Compound & Space group & Case & Method & Formation energy [eV per atom] & observed \\
\hline
rhodium(III) iodide & No. 12 & no spin & r2SCAN+rVV10 & -0.36 & RhI3 (C2/m): formation enthalpy = -40 kcal/mol (298 K) \\